Simulation summary

Q: What does r²SCAN give for an O atom (bonded to 2 In, 1 Ga and 1 Zn; 2.75 Å from the defect) at an O vacancy holding one H (charge +1; as H on metal; the missing O was bonded to 2 In and 1 Ga; nearest metals Ga at 1.9 Å, In at 2.1 Å, In at 2.7 Å, In at 3.5 Å and In at 3.6 Å) in glassy InGaZnO4 (remark: such values missed their lab check; a learned potential made the glass)?
A: The ¹⁷O quadrupole coupling C_Q (eQV_zz/h) is 2.45 MHz and the electric field gradient asymmetry parameter is 0.41.